DFT results

Within r2SCAN + Landauer transport, the (1 0 11)[010] symmetric tilt grain boundary in C11b MoSi<sub>2</sub> (remark: this method missed its lab check on pure metals' clean boundaries; sensitive to the cell, as the crystal has few channels; may not be converged) is found to have a Sharvin-corrected specific resistance of 12.9 fΩ m², a mean probability of electron backscattering at the interface of 62.3 % and a conductance per area from the Landauer formula of 0.04825 ×10¹⁵ S/m².
Within HSE06, Al on Zn's site next to a vacancy of O in InGaZnO4 (P2/m) (with its cations ordered, on the O site with 3 In + 1 Zn neighbours at a mean 2.12 Å, net spin 1 μB at charge +2 and 0 μB at charge +1, in a metastable form at charge +1) (remark: one charge is never the lowest (negative U); the pair isn't bound at some charges; such energies were too low in their lab check) is found to have a vertical photoionization energy for electron emission from charge state +1 of 1.49 eV and an E<sub>em</sub>^vert (h⁺ capture, initial q = +1) of 1.53 eV.
Within LAK on r2SCAN geometries, an In atom (bonded to 5 O at 2.09 to 2.31 Å) in amorphous oxide with a metal composition of In:Ga:Zn = 5:1:6 (non-defective cell, melt-quench realization 2) (remark: such values missed their lab check, which had only other elements; a learned potential made the glass) is found to have an indium-115 quadrupolar coupling C_Q of 329 MHz.
substitutional N on the O site in amorphous In-Zn-O (In:Zn = 1:2) (O site originally coordinated by four Zn atoms at 1.88, 1.92, 1.94 and 2.12 Å) was studied in HSE06 (remark: a learned potential made the glass; not checked against measurements, and a related check on crystals missed; the RPA puts such levels lower in energy; one site in one model), where its (+/-) transition level below the conduction band equals 0.40 eV.
Within r2SCAN + Kubo-Greenwood on PBEsol geometries, randomly placed Si vacancies in PtSi (Pnma) (12.0 per 100 lattice sites, or 24% of the Si sites, atoms at rest, averaged over directions) (remark: not checked against measurements; the perfect host distorts too; part may come from the host's own distortion; a cell changed shape, which a film might not allow) is found to have a residual electrical resistivity of 166 μΩ·cm and a specific residual resistivity of the defects ρ<sub>0</sub>/c of 14 μΩ cm per % of sites.
Within scalar-relativistic MP2, a neutral La atom interacting with a neutral Tl atom in vacuum (lowest state identified, atoms colliding head-on, vs. initial relative kinetic energy) (remark: not checked against measurements) is found to have an internuclear separation at closest approach for E = 300 eV of 1.049 angstrom and an internuclear separation at closest approach for E = 3000 eV of 0.580 angstrom.
NH<sub>3</sub>* → NH<sub>2</sub>* + H* on Ru(10-15) precovered with 5.9 C<sub>2</sub>H<sub>5</sub>/nm² (periodic surface cell of 1.35 square nanometres) was studied in rev-vdW-DF2 (remark: this method missed its lab check on clean surfaces' barriers; the layer has a lower arrangement that the search missed; the layer rearranges into a higher form than its reference, and a lower one may exist; the search may have missed a lower arrangement of the layer; any barrier to entering the layer is left out), where its apparent activation barrier, referenced to the gas-phase reactant equals 0.12 eV.
Within ωB97X-D3(BJ), gaseous VCp2⁺ (triplet, cation of: bis(cyclopentadienyl)vanadium) is found to have a stockholder (Hirshfeld) charge on V of 0.40 e, a Hirshfeld (stockholder) charge per cyclopentadienyl fragment of 0.30 e, a Hirshfeld atomic spin population of vanadium of 1.90 and a Hirshfeld spin population on each cyclopentadienyl ligand of 0.05.
a free-standing (011) film of 6 cation layers cut from polar orthorhombic (Pca21) HfO2 (polar axis c, with 1 × (OH⁻ added on the positive face and H⁺ added on the negative face) per 37 Å² cell) was studied in r2SCAN+rVV10 (remark: not checked against measurements), where its surface formation energy (mean of both faces, relative to the crystal and free H2O at 0 K) equals 1.48 J/m2, its total energy referenced to the bulk monoclinic (P21/c) crystal and isolated H<sub>2</sub>O molecules at T = 0 K equals 614.9 meV per cation, its bulk energy difference ΔE, parent phase minus monoclinic (P21/c) phase equals 44.8 meV per cation and its ΔE per surface charge pair added by H<sub>2</sub>O uptake, vs. the bare slab (negative if favorable) equals -3.487 eV.
Within r2SCAN+rVV10, Al+Ta co-substituted Hf<sub>0.5</sub>Zr<sub>0.5</sub>O<sub>2</sub> with the tetragonal P42/nmc structure (cation-site fractions: 12.5% Al, 12.5% Ta) (fully relaxed, single Hf<sub>12</sub>Zr<sub>12</sub>Al<sub>4</sub>Ta<sub>4</sub>O<sub>64</sub> SQS) (remark: the tetragonal cell is distorted, and is tetragonal only on average) is found to have a calculated density of 8.006 g cm⁻³ and an effective phonon frequency of the polar modes of 284 1/cm.
Within RPBE ΔSCF on r2SCAN+rVV10 geometries, a surface Si atom (bonded to 3 Co and 2 Si, and to Cl of the adsorbate; level with the adsorbate-free surface's top heavy atom; one of 2 alike) beside reacted SiCl4 (split into Cl2Si (on Co) and 2 × Cl (on Co and Si)) on clean Si-Co-Si trilayer-terminated CoSi<sub>2</sub>(111) (adsorbed at an areal density of 0.91/nm²) (remark: its lab check passed, but had no case like this; other products may be lower) is found to have a Si 2p3/2 core-level binding energy (CLBE, Fermi-level reference, aligned to one measured peak) of 99.75 eV and a Si 2p3/2 relative binding energy (substrate line set to zero) of 0.25 eV.
Within RPBE//rev-vdW-DF2, the reaction cyclo[C(CH)CHCHCHCHCH]* → cyclo[C(C)CHCHCHCHCH]* + H* on Mo(110) is found to have a transition-state energy relative to the adsorbed reactant of 0.61 eV.
Within HSE06-D3(BJ)//r2SCAN+rVV10, a neutral In atom on Ga's site in clean GaN (10-10) (1.32 nm² simulation cell) (remark: r2SCAN+rVV10 missed its lab check) is found to have a surface segregation energy from the 6th atomic layer, negative if favorable of -0.21 eV, an energy change on moving the atom from the sixth layer to the second layer of 0.05 eV, a 6th-to-3rd-layer segregation energy, negative when segregation is favoured of -0.11 eV and an energy change on moving the atom from the sixth to the fourth layer of 0.00 eV.
Within r2SCAN+rVV10, a full inhibitor layer of acetic acid (bound by AcOH + OH* → C2H3O2* + H2O) on a-TiO<sub>2</sub> (4.1 OH/nm²) (lateral cell area 1.46 nm², 4.1 molecules per square nanometre) (remark: one patch of a glass that a learned potential made) is found to have a diameter of the largest gap after removing the most weakly bound molecule of 6.4 angstrom, a projected vdW area of the molecules per unit surface area, overlaps counted once of 0.70, a largest pinhole diameter of 4.9 angstrom and a ⟨z<sub>top</sub>⟩ of the adsorbed molecules relative to the surface of 1.9 angstrom.
Within a collision-limit estimate on r2SCAN-D4//PBE0-D3(BJ), the gas-phase reaction TaCl4(OiPr) → TaCl4 + OiPr (remark: not checked against measurements) is found to have a log₁₀ of the upper-bound high-pressure-limit rate coefficient in s⁻¹ at 200 °C of -23.8, a log₁₀ of the upper-bound high-pressure-limit rate coefficient in s⁻¹ at 300 °C of -16.2 and a log₁₀ of the upper-bound high-pressure-limit rate coefficient in s⁻¹ at 400 °C of -10.9.
H<sub>Sb</sub> in B3 aluminum antimonide (net charge -2, off-centre H in the optimised geometry, akin to an interstitial with an adjacent vacancy) was studied in HSE06 (remark: from a small supercell, whose images affect the defect strongly), where its minimum hydrogen–aluminum separation within the combined coordination environment of H and its starting site equals 1.66 angstrom, its distance r(H–Al) to the 2nd nearest of the Al atoms adjacent to H or to its site before relaxation equals 1.86 angstrom, its interatomic distance between H and the 3rd through 4th nearest of the aluminum atoms neighboring it or its unrelaxed position equals 3.31 angstrom and its interatomic distance from H to each of its 2 nearest Sb among the neighbours of H and of its original site equals 3.41 angstrom.
gaseous ZrEtCl2⁺ (cation of: dichloro(ethyl)zirconium) was studied in ωB97M-V//ωB97X-D3(BJ), where its ground-state multiplicity equals 1.
Within rev-vdW-DF2, decomposition of surface-bound RuH<sub>2</sub>(PF<sub>3</sub>) to RuH(PF<sub>3</sub>)* and H* on Ru/Si-terminated CsCl-type RuSi (110) (remark: this method missed its lab check) is found to have a transition-state energy relative to the adsorbed reactant of 0.51 eV.
Li<sub>2</sub>AuTl (F-43m) (r2SCAN lattice parameters and atomic positions) was studied in r2SCAN + Boltzmann transport with a constant mean free path (remark: this method missed its lab check; the lattice has imaginary phonons at 295 K in one or more functionals), where its initial slope dρ_H/dB of the ordinary Hall resistivity at 295 K (negative if electron-like) equals 0.596 ×10⁻¹⁰ m³/C.
the Ni/Si-terminated NiSi(010) surface with an adsorbed SiCl layer (lattice constants b < a < c) (periodic surface cell of 1.16 square nanometres) was studied in rev-vdW-DF2, where its surface work function at 8.7 adsorbates/nm² equals 5.36 eV and its layer-averaged Bader charge of the adsorbates at a surface density of 8.7 nm⁻² equals 0.15 e.
bond cleavage in Ta(NH)Br* yielding Ta(NH)* + Br* on ε-TaN(10-11) terminated by N atoms was studied in rev-vdW-DF2, where its tantalum-bromine distance in the activated complex (bond being broken) equals 3.32 angstrom, its magnitude of the TS imaginary frequency with the slab atoms held fixed equals 61 1/cm, its total net Bader charge of the adsorbed species in the TS geometry equals -0.74 e and its ΔZPE‡ (forward) equals -0.02 eV.
Within r2SCAN ΔSCF on r2SCAN+rVV10 geometries, a Zn atom (in CH3Zn; bonded to C, and to Si of the surface) of reacted ZnMe2 (split into CH3Zn (on Si) and CH3 (on Si)) on H-terminated Si(100)-(2×1) (one H per dimer atom) (adsorbed at an areal density of 0.85/nm²) (remark: its lab check passed, but had no case like this; its calibration, in a metal, may not carry over; other products may be lower) is found to have a binding energy E<sub>b</sub> of the zinc 2p3/2 level with respect to the vacuum level of the surface without adsorbates (calibrated to one measured line) of 1027.32 eV.
P21/c HfO<sub>2</sub> co-doped with 6.25% Gd and 3.12% Si on the cation sublattice, charge-compensated by vacancies on 1.56% of O sites (fully relaxed, single Hf<sub>29</sub>Gd<sub>2</sub>SiO<sub>63</sub> SQS) was studied in LDA (remark: not checked against measurements), where its total energy relative to the ferroelectric orthorhombic phase (Pca21) equals -33.0 meV per formula unit.
Within RPBE, methanol on clean Ti(0001) (coverage 0.84 per nm², reacted: split into CH3O (on Ti) and H (on Ti), 1 O-H bond opened) (remark: the same calculation in r2SCAN+rVV10 missed its lab check; the slab's magnetism is unchecked; other products may be lower) is found to have a reactive adsorption energy from the gas (negative if exothermic) of -3.02 eV.